amorphous In-Ga-Zn-O (In:Ga:Zn = 3:1:1), O atom (bonded to 3 In; 3.86 Å from the defect) at interstitial H (charge +1; as a hydroxyl; nearest metals In at 2.5 Å, Ga at 2.6 Å, In at 2.7 Å, In at 2.7 Å and In at 2.7 Å) by LAK on r2SCAN geometries (remark: such values missed their lab check; a learned potential made the glass) => electric quadrupole coupling constant C_Q of the O-17 nucleus 4.93 MHz
non-crystalline In-Ga oxide of metal composition In:Ga = 1:5, O atom (bonded to 3 Ga; 2.64 Å from the defect) at an O vacancy (charge +2; the missing O was bonded to 4 Ga; nearest metals Ga at 2.1 Å, Ga at 2.3 Å, Ga at 2.4 Å, Ga at 2.7 Å and Ga at 3.1 Å) by LAK on r2SCAN geometries (remark: such values missed their lab check; a learned potential made the glass; includes a lasting rearrangement of the glass) => electric quadrupole coupling constant C_Q of the O-17 nucleus 6.12 MHz